Simulation summary

| Formula | Symmetry | Case | Theory | Remark | Result |
|---|---|---|---|---|---|
| cubic Y2O3 | Ia-3 | Co on Y's site, on the Y site with 6 O neighbours at a mean 2.28 Å, net spin 4 μB at charge 0 and 3 μB at charge -1 | HISS | such values missed their lab check | emission linewidth at 0 K for electron capture by the 0 charge state 0.64 eV |
| AlN (aluminum nitride) | - | C_{N}–V_{Al} center, total magnetic moment 1 μB for q = +1 and 0 μB for q = 0, metastable configuration at q = +1 | HISS | it has rearranged away from the named sites; one charge is never the lowest (negative U); the same atoms are lower as another defect; such values missed their lab check | emission linewidth at 0 K for electron capture by the +1 charge state 0.60 eV; emission linewidth at 0 K for hole capture by the 0 charge state 0.50 eV |
| Si | - | Se_{Si}–Te_{Si} center, total magnetic moment 1 μB for q = +1 and 0 μB for q = 0 | HSE06 | depends on the cell's size; such values missed their lab check | emission linewidth at 0 K for electron capture by the +1 charge state 0.03 eV; emission linewidth at 0 K for hole capture by the 0 charge state 0.04 eV |
| bixbyite In2O3 | Ia-3 | Ga on In's site next to a vacancy of In, on the In site with 6 O neighbours at a mean 2.18 Å and the In site with 6 O neighbours at a mean 2.19 Å, net spin 1 μB at charge -2 and 0 μB at charge -3, in a metastable form at charge -2 | HISS | one charge is never the lowest (negative U); the host also self-traps holes; such values missed their lab check | emission linewidth at 0 K for hole capture by the -3 charge state 0.49 eV |
| β-Si3N4 | - | B_{Si}–Si_{N} center, N site with Si coordination number 3 and average bond distance 1.73 Å, supercell moment 0 μB for charge +2, 1 μB for charge +1 | r²SCAN | such values missed their lab check | emission linewidth at 0 K for electron capture by the +2 charge state 0.62 eV |
| 4H-SiC | - | Fe_{Si}, hexagonal Si site, spin moment 5 μB in charge state -1 and 4 μB in charge state -2 | DD-r2SCAN | such values missed their lab check | emission linewidth at 0 K for hole capture by the -2 charge state 0.38 eV |
| MgO (magnesium oxide) | - | Ag_{Mg}, total magnetic moment 2 μB for q = +1 and 1 μB for q = 0 | DD-r2SCAN | such values missed their lab check | emission linewidth at 0 K for electron capture by the +1 charge state 0.68 eV; emission linewidth at 0 K for hole capture by the 0 charge state 0.65 eV |
| ordered Hf0.5Zr0.5O2 | #7 | F_{O}–H_{i} center, at an O site coordinated by 1 Hf and 2 Zr (mean distance 2.11 Å), magnetic moment 1 μB in charge state -1 and 0 μB in charge state -2 | HISS | one charge is never the lowest (negative U); one vibration describes it poorly; the host also self-traps holes; such values missed their lab check | emission linewidth at 0 K for hole capture by the -2 charge state 0.44 eV |
| rutile TiO2 | P42/mnm | Tc on Ti's site, net spin 0 μB at charge +3 and 1 μB at charge +2 | DD-r2SCAN | depends on the cell's size; such values missed their lab check | emission linewidth at 0 K for electron capture by the +3 charge state 0.57 eV |
| sinoite (Si2N2O) | - | Ni_{Si}, total magnetic moment 5 μB for q = +1 and 4 μB for q = 0 | HISS | the spin is unsure; such values missed their lab check | emission linewidth at 0 K for electron capture by the +1 charge state 0.65 eV |
| ZrSiO4 | #141 | V_{Si}, total magnetic moment 1 μB for q = -1 and 0 μB for q = -2, metastable configuration at q = -1 | HSE06 | one charge is never the lowest (negative U); such values missed their lab check | emission linewidth at 0 K for electron capture by the -1 charge state 0.53 eV; emission linewidth at 0 K for hole capture by the -2 charge state 0.56 eV |
| GaAs (gallium arsenide) | - | W_{i}, total magnetic moment 1 μB for q = +1 and 0 μB for q = 0 | HSE06 | such values missed their lab check | emission linewidth at 0 K for electron capture by the +1 charge state 0.11 eV; emission linewidth at 0 K for hole capture by the 0 charge state 0.12 eV |
| zinc-blende ZnS | #216 | vanadium at the Zn position, total magnetic moment 2 μB for q = +1 and 3 μB for q = 0 | HSE06 | such values missed their lab check | emission linewidth at 0 K for electron capture by the +1 charge state 0.27 eV; emission linewidth at 0 K for hole capture by the 0 charge state 0.27 eV |
| monoclinic ZrO2 | - | Tc_{Zr}, total magnetic moment 2 μB for q = -3 and 1 μB for q = -4, metastable configuration at q = -3 | DD-r2SCAN | one charge is never the lowest (negative U); one vibration describes it poorly; the host also self-traps holes; such values missed their lab check | emission linewidth at 0 K for hole capture by the -4 charge state 0.40 eV |
| corundum (Al2O3) | - | C_{Al}–V_{O} center, total magnetic moment 0 μB for q = +3 and 1 μB for q = +2, metastable configuration at q = +2 | DD-r2SCAN | it has rearranged away from the named sites; one charge is never the lowest (negative U); an unsure charge correction; such values missed their lab check | emission linewidth at 0 K for electron capture by the +3 charge state 0.80 eV; emission linewidth at 0 K for hole capture by the +2 charge state 0.84 eV |
| monoclinic HfO2 | P21/c | C on O's site next to Sn on Hf's site, on the O site with 3 Hf neighbours at a mean 2.08 Å, net spin 2 μB at charge 0 and 1 μB at charge -1, in a metastable form at charge -1 | HSE06 | one charge is never the lowest (negative U); the spin is unsure; the host also self-traps holes; such values missed their lab check | emission linewidth at 0 K for hole capture by the -1 charge state 0.50 eV |
| C | #227 | Re_{C}, total magnetic moment 1 μB for q = 0 and 0 μB for q = -1 | r²SCAN | such values missed their lab check | emission linewidth at 0 K for electron capture by the 0 charge state 0.13 eV; emission linewidth at 0 K for hole capture by the -1 charge state 0.12 eV |
| α-quartz SiO2 | #154 | C_{O}–P_{Si} center, total magnetic moment 2 μB for q = +1 and 1 μB for q = 0 | HSE06 | such values missed their lab check | emission linewidth at 0 K for electron capture by the +1 charge state 0.72 eV; emission linewidth at 0 K for hole capture by the 0 charge state 0.70 eV |
| CdTe (cadmium telluride) | - | Zr_{Cd}, total magnetic moment 0 μB for q = +2 and 1 μB for q = +1 | HSE06 | such values missed their lab check | emission linewidth at 0 K for electron capture by the +2 charge state 0.14 eV; emission linewidth at 0 K for hole capture by the +1 charge state 0.14 eV |
| CuAu-I ordered In0.5Ga0.5As | #115 | Cu_{Ga}, total magnetic moment 1 μB for q = -1 and 0 μB for q = -2 | DD-r2SCAN | such values missed their lab check | emission linewidth at 0 K for hole capture by the -2 charge state 0.08 eV |
| InGaZnO4 (indium gallium zinc oxide) | #10 | Hf_{In}–V_{Ga} center, cation-ordered model, 6-fold O-coordinated In site, mean neighbour distance 2.19 Å, spin moment 2 μB at charge 0 and 1 μB at charge -1 | HSE06 | one charge is never the lowest (negative U); such values missed their lab check | emission linewidth at 0 K for electron capture by the 0 charge state 0.47 eV |
| HfSiO4 | #141 | vanadium at the Hf position, total magnetic moment 0 μB for q = +1 and 1 μB for q = 0 | HSE06 | such values missed their lab check | emission linewidth at 0 K for electron capture by the +1 charge state 0.54 eV |
| ZnO (zinc oxide) | - | V_{O}–V_{Zn} center, total magnetic moment 1 μB for q = +1 and 0 μB for q = 0 | r²SCAN | one charge would lose its carrier to a band; such values missed their lab check | emission linewidth at 0 K for electron capture by the +1 charge state 0.30 eV |
| beta-Ga2O3 | C2/m | Ti on Ga's site next to a vacancy of O, on the Ga site with 6 O neighbours at a mean 2.00 Å and the O site with 3 Ga neighbours at a mean 1.87 Å, net spin 0 μB at charge +1 and 1 μB at charge 0 | r²SCAN | the pair isn't bound at some charges; the host also self-traps holes; such values missed their lab check | emission linewidth at 0 K for hole capture by the 0 charge state 0.50 eV |